We ran r2SCAN+rVV10 on the reaction Ge2H6(g) + Cl* → GeH3* + GeH3Cl(g) (exchange with a surface group; the two bonds swap partners) at a surface Sn atom next to Ge on Cl-covered Ge(001)-2×1 (lateral cell area of 2.56 nm²) (remark: other bonds change too) and found that its Ge-Sn bond length of the newly formed bond in the product is 2.61 Å.